First-principles data

Calculations on near-interface regular oxygen atom, a-HfO<sub>2</sub> on a-In<sub>3</sub>GaZn<sub>2</sub>O<sub>8</sub> (4.0 Å into the amorphous In3GaZn2O8 from interface 1, total charge +1, reaction: O-H → H on another O, sought towards the channel's middle) with HSE06 + transition-state theory with a kT/h prefactor (remark: one path at one site in one model; the products have a lower arrangement; not checked against measurements) yield a log10 of the zero-point-corrected reverse rate per second (at 125 °C) of 7.9 and a log10 of the zero-point-corrected reverse rate per second (at 400 °C) of 10.2.

Calculations on SiMe3(OEt) adsorbed on bare TiN(100) (molecular adsorption, coverage 0.86 nm⁻²) with vdW-DF2 yield a shortest bond from adsorbate O to surface Ti of 2.62 Å.

With r²SCAN+rVV10, we obtain for a freestanding HfO<sub>2</sub> membrane with (100) faces and 6 cation layers, derived from the centrosymmetric Pbcn polymorph (Miller indices referred to a 4.9 × 5.7 × 5.2 Å cell, under +3% biaxial strain, clean surfaces) (remark: this method missed its lab check) a change from the bulk in the spacing between cation layers 1 and 2 (counted from the surface, mean of both faces) of -0.6 %, a change from the bulk in the spacing between cation layers 2 and 3 (counted from the surface, mean of both faces) of -0.2 % and a change from the bulk in the spacing between cation layers 3 and 4 (counted from the surface, mean of both faces) of -0.2 %.

With optB88-vdW//r²SCAN+rVV10, we obtain for the reaction O-H* + SiH3(NSi2H6) → O-SiH2(NSi2H6)* + H2 on amorphous SiO<sub>2</sub> with 4.1 OH/nm² (1.45 nm² supercell) (remark: not checked against measurements; one patch of a glass that a learned potential made; the slab has a lower form) a reaction energy (from the separated reactants to the adsorbed products) of -1.54 eV, a reaction energy (from the separated reactants to the separated products) of -1.46 eV and a desorption energy of the gaseous product of 0.08 eV.

With r²SCAN+rVV10, we obtain for a freestanding Hf<sub>0.5</sub>Zr<sub>0.5</sub>O<sub>2</sub> membrane with (101) faces and 8 cation layers, derived from the polar oIII polymorph (Pca2_1) (P ∥ c, alternating Hf/Zr planes, 4 H<sub>2</sub>O(ads)/37 Å² on each face) (remark: not checked against measurements; it may have no barrier to the lower form; only metastable) a mean bond length of OH bound to 3 cations (at the polarization's positive face) of 2.27 Å, a mean Bader charge of OH bound to 3 cations (at the polarization's positive face) of -0.69 e, a mean Bader charge of H2O bound to no cations (at the polarization's positive face) of -0.02 e, a mean bond length of H2O bound to 1 cation (at the polarization's positive face) of 2.28 Å and a mean Bader charge of H2O bound to 1 cation (at the polarization's positive face) of -0.01 e.

Calculations on the surface dissociation step B2(ad) → 2 B(ad) on molybdenum(110) with rev-vdW-DF2 (remark: this method missed its lab check; the saddle has no imaginary mode on a rigid slab) yield an activation barrier from the adsorbed reactant of 0.51 eV.

With HSE06, we obtain for a nitrogen antisite on the boron site (NB) in c-BN (lowest formation energy configuration for each q) (remark: not checked against measurements) a transition level above valence band (+2/+1) of 1.53 eV, a pressure coefficient of the transition level's height above the valence band (+2/+1) of 9 meV/GPa and a pressure coefficient of the transition level's depth below the conduction band (+2/+1) of -6 meV/GPa.

With transition-state theory on rev-vdW-DF2//r²SCAN+rVV10, we obtain for the reaction [C4H4N]* + MoCl5 → Cl* + [C4H4N]MoCl4 at a full inhibitor layer of pyrrole (bound by pyrrole + OH* → C4H4N* + H2O; 2.7 per nm²), less one molecule per cell, on amorphous Al<sub>2</sub>O<sub>3</sub> with 7.2 OH/nm² (1.11 nm² supercell, gas pressure 10 Pa) (remark: not checked against measurements; from a constrained structure, not a true saddle; one patch of a glass that a learned potential made; the slab has a lower form; with estimated vibrations) a Arrhenius activation energy of the reaction from the adsorbed state (400 °C) of 0.69 eV, a log10 of the rate constant of the reaction from the adsorbed state in s⁻¹ (400 °C) of 8.1 and a log10 of the reaction probability per collision (400 °C) of 0.0.